Task: estimate the SevenNet-l3i5 (machine-learned potential) result for Mg₂InVO₆ in R3, No. 146.
Answer: compression modulus 137 GPa

Q: What does r²SCAN give for BiCuO2 in R-3m?
A: The compression modulus is 109 GPa.

Q: What does GGA-PBEsol give for K₂LiCrH₆ in P-3m1, No. 164?
A: The compression modulus is 17 GPa.

Q: What does MACE-MPA-0 (machine-learned potential) give for LuRhIn₅ in P4/mmm, No. 123?
A: The compression modulus is 71 GPa.

Q: What does PET-MAD-S 1.6 (machine-learned potential) give for Zr₂NbB₄ in Immm, No. 71?
A: The compression modulus is 183 GPa.

Task: estimate the HSE result for Rh₄CuNiAl₆ in C2/m, No. 12.
Answer: compression modulus 187 GPa

Q: What does PET-MAD-S 1.6 (machine-learned potential) give for MgSn₂Sb₂ in Cmc2₁, No. 36?
A: The compression modulus is 34 GPa.

Q: What does HSE give for Hf₂FeIn in P4/mmm, No. 123?
A: The compression modulus is 124 GPa.

Q: What does HSE give for Sc2IrCu in Fm-3m?
A: The compression modulus is 132 GPa.

Q: What does MACE-MPA-0 (machine-learned potential) give for WSi4C5 in R3m?
A: The compression modulus is 208 GPa.

Q: What does PET-MAD-S 1.6 (machine-learned potential) give for HgInAsS in R3m, No. 160?
A: The compression modulus is 54 GPa.

Task: estimate the PET-MAD-S 1.6 (machine-learned potential) result for GaIn3N3As in P3m1.
Answer: compression modulus 109 GPa

Q: What does PET-OMat-S (machine-learned potential) give for VMnPt₄Al₂ in P4mm, No. 99?
A: The compression modulus is 183 GPa.

Q: What does HSE give for Cu6BiSn in P-6m2?
A: The compression modulus is 94 GPa.

Task: estimate the SevenNet-0 (machine-learned potential) result for TiRu₂MoN₄ in P-3m1, No. 164.
Answer: compression modulus 372 GPa

Task: estimate the r²SCAN result for BaVO₃ in Cmmm, No. 65.
Answer: compression modulus 191 GPa